Calculated properties

Compound & Space group & Functional & Remark & Energy of mixing from BaFeRhP2 and SrFeRhP2 in the I-4m2 structure [meV/atom] \\
\hline
orthorhombic BaSrFe$_{2}$Rh$_{2}$P$_{4}$ & C222 & WC & doubtful: it includes the strain energy of another functional's geometry & 6.585 \\